First-principles data

Y3Ni2AuIn3 (P31m, no. 157) was studied in DFT (r2SCAN), where its near-Fermi-level density of states (DOS, window half-width ≈ 0.4 eV) equals 0.601 states/eV per atom.
Within hybrid DFT (HSE06), MgSiSbAs (I212121, no. 24) is found to have an a of 6.073 angstrom, a b of 6.218 angstrom, a c of 11.25 angstrom, a D_calc of 3.895 g/cm^3, an average distance from each atom to its closest neighbor of 2.498 angstrom and a Mg–neighbour distance averaged over the 4 closest atoms of 2.724 angstrom.
A neutral Cu vacancy in PdCu (R-3m) (32-atom cell) was studied in DFT-PBEsol, where its near-Fermi-level density of states (DOS, window half-width ≈ 0.4 eV) equals 0.622 states/eV per atom.
Zr3TiGe2 (Fmm2) was studied in rMS-RPBEl (remark: doubtful: it includes the strain energy of another functional's geometry), where its energy of mixing ΔE_mix (reference states: Zr2Ge and Ti2Ge, both in space group I4/mcm) equals 28.74 meV atom⁻¹.
Within HISS, the (11-20) surface of SrPdF6 (R-3m) (3.6 Å film) is found to have a computed E_g of 5.55 eV.
Within TASK, Cd_{Al} (site 2 of 2) in ordered Sc0.5Al0.5N (P2/m, no. 10) (1/6 substitution) is found to have a net μ_spin per cell of 0.930 μB and a maximum local spin moment of 0.134 μB.
Within DFT (LDA), the (010) surface plane of MnBSi (P21/m, no. 11) (thickness t = 7.1 Å) (remark: doubtful: it includes the strain energy of another functional's geometry) is found to have a γ_surf of 2.87 J/m2.
In8GaSn6 (R-3, no. 148) was studied in HISS, where its near-Fermi-level density of states (DOS, window half-width ≈ 0.4 eV) equals 0.388 states/eV per atom.
In substituting for Sc (8-fold site) in Sc5Si3 (P63/mcm) (1 in 30) was studied in DFT-PBEsol, where its near-Fermi-level density of states (DOS, window half-width ≈ 0.4 eV) equals 0.694 states/eV per atom.
The (100) surface of AuTlS2 (P4/mbm) (3.7 Å film) was studied in vdW-DF3-opt2, where its γ_surf equals 0.32 J/m2.
Within optB88-vdW, Ru2Co (P-3m1, no. 164) is found to have a net magnetization of 0.24 μ_B/atom.
HfTiGe4 (Amm2) was studied in PET-MAD-S 1.6 (machine-learned potential), where its cell volume per atom equals 16.9 Å^3/atom.